compound & space group & case & method & strain energy per atom [meV/atom] & avg. in-plane stress (+ = tension) [GPa] \\
\hline
MgZnO2 & Pmmn & +0.75% biaxial strain in the (100) plane & PBEsol & 0.846 & 2.536 \\